Simulation summary

Crystal	Space group	Functional	Remark	Highest optical phonon frequency at Γ [cm^-1]
rock-salt yttrium monoselenide	Fm-3m	DFT-PBEsol	without LO-TO splitting	213